{"formula": "Cr at the Σ3 (112)[1-10] symmetric tilt grain boundary in fcc Rh", "case": "one solute atom per 0.71 nm²", "xc": "r2SCAN", "remark": "this method missed its lab check", "segregation energy from a substitutional site in bulk Rh (negative if bound) (most stable site) [eV]": 0.03}